Computed values

PBEsol on r²SCAN geometries run on Ta2C in P-3m1, tin diffusion via vacancies, occupying the Ta lattice site, associated with a missing Ta atom (remark: not checked against measurements; activation energies built on it missed their lab check) finished: barrier to migration parallel to the (001) plane = 4.29 eV, upper bound on the migration barrier for three-dimensional diffusion = 6.27 eV, maximum saddle-point energy of the dopant-moving jumps, with the lowest dopant–vacancy pair as zero = 4.29 eV
r²SCAN+rVV10 run on initially bare HfN(100), after adsorbing 4.9 F per nm², 0.81 nm² cell (remark: from a provisional projection; r2SCAN+rVV10's magnetism here may be an artefact) finished: mean ICOHP of the intact Hf–N back bonds before modification, for surface Hf bonded to 1 F of the added atoms = -4.08 eV, mean ICOHP per intact Hf–N back bond in the modified surface, surface Hf carrying 1 added F = -3.60 eV
rev-vdW-DF2 run on reaction Ru(EtCp)2* → Ru(EtCp)* + (EtCp)* on Al-terminated RuAl(100) precovered with 14.9 Al per nm², cell cross-section 1.61 nm^2 (remark: this method missed its lab check on clean surfaces' barriers; the barrier may be too high, as the path starts above the reactants' lowest state; the layer is metastable; the path may rise further; only an estimate, as no saddle converged) finished: activation energy from the adsorbed reactant = 2.74 eV, apparent activation barrier, referenced to the gas-phase reactant = 1.77 eV
r²SCAN-D4/SMD//B3LYP-D4 with no outer waters run on aqueous conversion of [WOF(OH)3]⁻ (distorted trigonal bipyramidal, doublet) to [WOF(OH)3(H2O)]⁻ (octahedral, doublet), stoichiometry completed with H₂O(l) (remark: not checked against measurements) finished: standard-state Gibbs free energy change (25 °C) = 7.5 kJ/mol
RPBE//r²SCAN+rVV10 run on hydroxylated α-cristobalite SiO2(101) (single silanols, 4.9 OH/nm²), reaction O-SiMeCl2* + NH3 → O-SiMeCl(NH2)* + HCl (co-reactant's ligand exchange; following O-H* + SiMeCl3 → O-SiMeCl2* + HCl; the grafted Si is bonded to one O of the surface), slab area 1.63 nm² per cell (remark: not checked against measurements) finished: energy of adsorption of the unreacted species (exothermic taken as negative) = -0.40 eV, reaction energy after byproduct desorption, relative to the separated reactants = 0.27 eV, overall reaction energy at the most favourable site found (isolated reactants → isolated products) = 0.23 eV, reaction energy ΔE from non-interacting reactants to adsorbed products, desorption not included = 0.17 eV, ΔE for desorption of the volatile product = 0.10 eV
HSE06 (partly with r²SCAN force constants) + T-matrix and Boltzmann transport run on ZnInGaO4 in R3m, W on In's site, ordered model, charge +2, 1 unpaired electron, no free-carrier scattering, averaged over directions (remark: the same calculation in r2SCAN missed its lab check on dopants that give free carriers; the defect's scattering is probably a little low; leaves out scattering by the defect's spin or reorientation; the change in the bonds probably reaches beyond the atoms calculated; the real, disordered material conducts heat much less well) finished: defect density threshold for 10% suppression of κph at T = 300 K = 3e+19 per cm³, defect density threshold for 50% suppression of κph at T = 300 K = 6.8e+20 per cm³
LAK on r²SCAN geometries run on AlAs (F-43m) with Ge on 1.56% of the Al sites (3.4×10²⁰ cm⁻³), periodic array of neutral dopants, at the undoped r2SCAN lattice, no spin-orbit coupling (remark: not checked against measurements) finished: calculated average energy above Ev of the dopant-induced gap band in the majority-spin channel = 1.85 eV, calculated in-gap impurity band minimum above the VBM (majority spin) = 1.58 eV, calculated majority-spin in-gap impurity band maximum above the valence band edge = 1.92 eV, in-gap impurity band filling (majority spin) = 98 %, Ge site-projected character of the majority-spin impurity band (IB) within the bandgap = 30 %, weight on the first coordination shell of Ge of the majority-spin impurity band (IB) within the bandgap = 45 %
rev-vdW-DF2 run on reaction Zr(CH3O)(MeCp)2(CH3)(g) + 2/3 Si3H8(g) → ZrSi2(s) + MeCpH(g) + cyclo[C(CH2)CHCHCHCH](g) + 1/2 C2H4(g) + HCHO(g) + 11/3 H2(g), MeCpH: 1-methylcyclopentadiene (remark: this method missed its lab check, putting depositions too far uphill) finished: reaction energy (electronic) = 4.10 eV, ΔG_rxn (200 °C, each gas at 1 bar) = 0.29 eV, ΔG_rxn (300 °C, each gas at 1 bar) = -0.40 eV, ΔG_rxn (400 °C, each gas at 1 bar) = -1.08 eV
r²SCAN+rVV10 run on a free-standing (101) film of 8 cation layers cut from polar orthorhombic (Pca21) HfO2, polar axis c, with 3 HCl taken up on each face per 36 Å² cell (remark: the same calculation in HSE06 missed its lab check; it may have no barrier to the lower form; sensitive to the arrangement of H; only metastable; the k-mesh can miss a band edge) finished: ionisation potential from the bulk valence band maximum at the positively polarised face = 8.55 eV, E_vac − E_VBM(bulk) at the negative polar surface = 9.14 eV
binary-encounter-Bethe (BEB) theory on G0W0 levels//ωB97X-D3(BJ) run on gaseous RuH(PF3), name: hydrido(trifluorophosphine)ruthenium (remark: not checked against measurements) finished: electron-impact ionisation rate coefficient for Maxwellian electrons at kT = 2 eV = 7.1e-16 m³/s, electron-impact ionisation rate coefficient for Maxwellian electrons at kT = 3 eV = 4.3e-15 m³/s, electron-impact ionisation rate coefficient for Maxwellian electrons at kT = 5 eV = 2.2e-14 m³/s, electron-impact ionisation rate coefficient for Maxwellian electrons at kT = 10 eV = 1e-13 m³/s
RPBE run on Na/Ni(111) (single adatom) finished: closest Ni separation at the diffusion saddle point (lowest-barrier hop) = 2.82 Å, adatom height at the transition state of the easiest hop, relative to the clean surface's outermost atom = 2.49 Å, q_Bader at the saddle point of the easiest hop = 0.80 e, magnitude of the adatom's Hirshfeld magnetic moment (spin only) at the easiest hop's transition state = 0.03 Bohr magnetons
rev-vdW-DF2 run on SiHCl2 adsorbed on Ni-terminated δ-Ni2Si(100) (axes b < a < c) precovered with 22.9 Ni per nm², 1.05 nm² cell (remark: this method missed its lab check on clean surfaces) finished: formation energy E_f with respect to gaseous HCl, SiH4 and H2 = -4.08 eV, change in adsorption energy relative to the clean surface (positive = weaker binding) = -0.70 eV